Simulation summary

Q: What does HSEsol give for zirconium tetrachloride (P2/c, monoclinic)?
A: The theoretical bandgap energy is 4.8 eV.

Q: What does HLE16 give for substitutional indium on the calcium site in SrCa2O3 (P-3m1, trigonal) (sublattice concentration 1/8)?
A: The cell spin magnetic moment is 1.001 μB and the maximum atom-resolved spin moment is 0.421 μB.

Q: What does DFT (r2SCAN) give for the (110) surface of PbO2 (C2/m) (8.8 Å film)?
A: The electron affinity is 6.5 eV.

Task: estimate the PET-OMat-S (machine-learned potential) result for Hf3CoGa3 (C2/m, monoclinic) (remark: without LO-TO splitting).
Answer: highest phonon wavenumber at q = 0 (without LO–TO splitting) 267 cm-1

Q: What does DFT (PBEsol) give for VW8(100) (I4/mmm, tetragonal) (film thickness 18.8 Å)?
A: The vacuum work function is 4.3 eV.

Task: estimate the hybrid DFT (HSE06) result for Rh3In (I4/mmm, tetragonal).
Answer: DOS within ~0.2 eV of E_F 0.421 states/eV per atom and average electron speed at the Fermi level 3.219 10⁵ m/s

Task: estimate the r2SCAN+rVV10 result for the (10-10) surface of Sc3RhAl3Si2 (P-62m) (5.7 Å film).
Answer: DOS within ~0.2 eV of E_F 0.488 states/eV per atom

Q: What does rev-vdW-DF2 give for Ta4GeS7 (R3m, rhombohedral) (middle pair) (remark: doubtful: it includes the strain energy of another functional's geometry)?
A: The pair association energy (negative favors association) is 0.052 eV.

Q: What does OFR2 give for ErAuCu4 (F-43m, cubic)?
A: The DOS within ~0.4 eV of E_F is 1.153 states/eV per atom, the spin polarization near E_F is -56.12 % and the maximum atom-resolved spin moment is 2.604 μB.

Q: What does N12 give for the (11-20) surface of Al5PSb4 (R3m) (4.3 Å film)?
A: The ionization energy is 5.0 eV.

Q: What does r2SCAN-L give for KRbLiHgF6 (F-43m, cubic)?
A: The heat of formation is -2.3 eV/atom.

Q: What does CAM-B3LYP give for a neutral antimony-on-indium antisite defect in In2Ga4AlSb7 (Imm2, orthorhombic) (simulation box of 28 atoms)?
A: The theoretical widest band gap in the vicinity of the Fermi level is 2.002 eV and the theoretical energy separation between the highest filled and lowest empty states is 2.002 eV.

Task: estimate the DFT (PBEsol) result for MnCo5Ga2(100) (I4/mmm, tetragonal) (film thickness 10.0 Å).
Answer: magnetization M 1.1 μ_B/atom

Q: What does DFT (r2SCAN) give for a neutral cobalt vacancy in CoIn6 (P4/mmm, tetragonal) (simulation box of 28 atoms)?
A: The DOS within ~0.4 eV of E_F is 0.544 states/eV per atom.

Q: What does SG4 give for SrCuSF(100) (P4/nmm, tetragonal) (film thickness 5.8 Å) (remark: doubtful: it includes the strain energy of another functional's geometry)?
A: The surface energy γ is 0.7 J m-2.

Q: What does SOGGA give for Ta4NbV3C8 (Pmm2, orthorhombic)?
A: The DOS within ~0.4 eV of E_F is 0.435 states/eV per atom.

Task: estimate the hybrid DFT (HSE06) result for Bi substituting for Se in Mg2Zn2SeTe3 (Pm) (1 in 4).
Answer: theoretical widest band gap in the vicinity of the Fermi level 1.100 eV and theoretical energy separation between the highest filled and lowest empty states 0.000 eV

Task: estimate the DFT (r2SCAN) result for substitutional sulfur on the selenium site (site 1 of 2) in Y5PtSe4 (Fmmm, orthorhombic) (sublattice concentration 1/12).
Answer: unit-cell parameter a 5.724 angstrom, cell parameter along the b axis 5.726 angstrom, unit-cell edge length c 29.34 angstrom, mean distance between the dopant and its 6 nearest neighbours 2.873 angstrom and relative change in volume per atom -0.753 %

Task: estimate the DFT (r2SCAN) result for substitutional antimony on the selenium site (site 2 of 2) in ordered PbS0.5Se0.5 (Pmmm, orthorhombic) (sublattice concentration 1/6).
Answer: substitution energy 2.1 eV

Q: What does DFT (PBEsol) give for a neutral In vacancy in a sheet of InNbO3 (30-atom cell, from the pure elements)?
A: The ΔE_f is 1.2 eV.

Task: estimate the PET-OMat-S (machine-learned potential) result for a neutral indium vacancy in ordered Mg2.5Zn0.5In (C2/m, monoclinic) (pure-element reservoirs, 32-atom supercell).
Answer: ΔE_f 0.6 eV

Q: What does rVV10 give for substitutional molybdenum on the titanium site (6-fold site) in Ti2Ni (Fd-3m, cubic) (sublattice concentration 1/16)?
A: The DOS within ~0.4 eV of E_F is 1.463 states/eV per atom.

Q: What does hybrid DFT (HSE06) give for substitutional sulfur on the oxygen site (site 3 of 6) in CuI2O6 (P21, monoclinic) (sublattice concentration 1/24)?
A: The theoretical widest band gap in the vicinity of the Fermi level is 2.893 eV, the theoretical energy separation between the highest filled and lowest empty states is 2.893 eV, the cell spin magnetic moment is 4 μB and the maximum atom-resolved spin moment is 0.772 μB.

Q: What does DFT (PBEsol) give for Ag3Sn (P63/mmc, hexagonal)?
A: The DOS within ~0.2 eV of E_F is 0.271 states/eV per atom.